Calculated properties

Formula	System	Functional	Remark	Reactive chemisorption energy, gas-phase reference (negative = exothermic) [eV]
SiF4 adsorbed at the bare (001) face of monoclinic HfO2	coverage 0.95 per nm², reacted: split into SiF3 (on Hf and O) and F (on Hf), 1 Si-F bond opened	r²SCAN+rVV10	not checked against measurements; the surface is metastable, as it has a lower form; other products may be lower	-3.26
O3 adsorbed on α-cristobalite SiO2(101) with 4.9 OCH3 per nm²	coverage 0.61 per nm², reacted: split into CH2O (with CH2 from the surface, unbound) and O2 (unbound), 1 O-O bond opened	HSE06-D3//r²SCAN+rVV10	not checked against measurements; other products may be lower	-3.68
adsorbed F2 on clean GaN(10-10)	coverage 1.01 per nm², reacted: split into 2 × F (on Ga), 1 F-F bond opened	rev-vdW-DF2//r²SCAN+rVV10	not checked against measurements	-5.17
CF on the fully Si–H terminated Si(111) surface	coverage 0.87 per nm², reacted: CHF (with H from the surface, on Si)	rev-vdW-DF2//r²SCAN+rVV10	not checked against measurements	-3.28
SiH2I2 on the bare (10-10) surface of wurtzite ZnO	coverage 0.75 per nm², reacted: split into SiH2I (on O and Zn) and I (on Zn), 1 I-Si bond opened	rev-vdW-DF2//r²SCAN+rVV10	not checked against measurements; other products may be lower	-2.93
Ti(NMe2)4 adsorbed on fluorinated rutile TiO2(110), with 5.2 terminal F and 5.2 bridging F per nm²	coverage 0.87 per nm², reacted: its Ti on 2 F, rearranged, and in the adsorbate 1 N-N bond formed	RPBE-D3//r²SCAN+rVV10	not checked against measurements; electrons probably enter the slab's conduction band, so it's sensitive to the cell and method; depends on the slab's thickness; the surface is metastable, as it has a lower form; other products may be lower	-2.54